Computed values

RhSnTe in P21/c, at 1 GPa / HSE06 hybrid DFT / calculated band gap 0.6 eV
NdPt2SiGe in I4mm, strained +1.2% in shear between [001] and [100] / DFT (PBEsol) / calculated band gap 0.0 eV
BaNdMn2O5 in P4/mmm / HSEsol / calculated band gap 0.0 eV
C5H8Cl8Ta2O5 in P21/c / DD-r2SCANH / calculated band gap 5.6 eV
Cu2ZnGeS2Te2 in C2 / DFT-LDA (remark: doubtful: the gap is so narrow that the bands may be crossed or inverted) / calculated band gap 0.1 eV
Rb2MnBr4 in Fmmm, under uniaxial strain of -1% in the [001] direction / DFT (PBEsol) / calculated band gap 2.0 eV
VCr2GaO6 in R3 / HSE06 hybrid DFT (remark: not the ground state) / calculated band gap 3.2 eV
HfCrRuAl in F-43m, +0.8% biaxial strain in the (111) plane / r2SCAN meta-GGA / calculated band gap 0.2 eV
LiNbPt2 in P4/mmm, biaxially strained by -1% in the (001) plane / HSE06 hybrid DFT / calculated band gap 0.0 eV
C10H18 in P21/c, pressurized to 1.5 GPa / HSE06+D3 / calculated band gap 7.7 eV
RhCoNi2Al4 in Amm2 / DFT (PBEsol) / calculated band gap 0.0 eV
MnFe2Al in F-43m / PBEsol+DMFT (remark: not the ground state) / calculated band gap 0.0 eV
ScNiO3 in Pnma, spins alternating (010) planes / HSE06 hybrid DFT / calculated band gap 1.7 eV
LiTaSe3 in R3c / GW (G₀W₀@r2SCAN) / calculated band gap 1.1 eV
WTi2S2Se4 in P3m1 / DFT (PBEsol) / calculated band gap 0.0 eV
ordered Mg0.8Zn0.2S in R3m / evGW0@r2SCAN / calculated band gap 4.7 eV